Simulation summary

LAK on r²SCAN geometries predicts that an O atom (neighbours Ga at 1.80 Å (which has 4 O), Zn at 1.86 Å (4 O), Zn at 1.94 Å (4 O); 2.52 Å from the defect) at an O vacancy (charge +2; the missing O was bonded to 1 In, 1 Ga and 1 Zn; nearest metals In at 1.7 Å, Zn at 2.1 Å, Zn at 3.0 Å, Ga at 3.1 Å and Ga at 3.4 Å) in amorphous InGaZnO4 (remark: such values missed their lab check; a learned potential made the glass; includes a lasting rearrangement of the glass) has a quadrupole coupling C_Q of ¹⁷O of 4.45 MHz and a field-gradient asymmetry η of 0.17.